Calculated properties

Bi2SbSe3 in P-3m1, neutral Bi interstitial, 36-atom cell, from the pure elements
functional: r2SCAN+D4
ΔEf: 2.0 eV

Ta3Pd7Au2 in No. 139, neutral point defect Au_Pd (next to 2 Au, 6 Pd and 4 Ta), 24-atom host supercell, chemical potentials taken from the elemental phases
functional: r2SCAN
ΔEf: 0.8 eV

In5Al2Sb7 in No. 1, neutral point defect Sb_In (site 2 of 3), 42-atom host supercell, chemical potentials taken from the elemental phases
functional: r2SCAN
remark: doubtful
ΔEf: 1.7 eV

Ba2MgAl2As4 in No. 12, neutral point defect V_Al, 36-atom host supercell, chemical potentials taken from the elemental phases
functional: r2SCAN+D3(BJ)-ATM
ΔEf: 2.3 eV

NbV2Mo in No. 123, neutral point defect Vac_Mo, 32-atom host supercell, chemical potentials taken from the elemental phases
functional: HSE06
remark: doubtful: it includes the strain energy of another functional's geometry
ΔEf: 3.4 eV

Co5Ga3 in Cmmm, neutral Co vacancy (site 2 of 3), 32-atom cell, Co-rich
functional: MACE-MPA-0 (machine-learned potential)
ΔEf: 0.5 eV

SrRuP in No. 129, neutral point defect V_Sr, 24-atom host supercell, chemical potentials taken from the elemental phases
functional: r2SCAN+rVV10
ΔEf: 2.6 eV

Fe4PtPd3 in No. 65, neutral point defect V_Pd (site 1 of 3), 32-atom host supercell, chemical potentials taken from the elemental phases
functional: r2SCAN
ΔEf: 2.1 eV

TiMo3Se7Te in No. 1, neutral point defect O_i, 24-atom host supercell, chemical potentials taken from the elemental phases
functional: SOGGA11
remark: doubtful: it includes the strain energy of another functional's geometry
ΔEf: -0.1 eV

CdZn7S6Se2 in No. 1, neutral point defect V_Zn (site 5 of 7), 32-atom host supercell, chemical potentials taken from the elemental phases
functional: r2SCAN
ΔEf: 3.8 eV

Sc6As5Se in No. 12, neutral point defect Sc_i, 36-atom host supercell, chemical potentials taken from the elemental phases
functional: optB88-vdW
remark: doubtful: it includes the strain energy of another functional's geometry
ΔEf: 4.1 eV

TaNi6Cu5 in No. 10, neutral point defect Cu_Ni (next to 7 Cu, 4 Ni and 1 Ta), 24-atom host supercell, chemical potentials taken from the elemental phases
functional: r2SCAN
ΔEf: 0.1 eV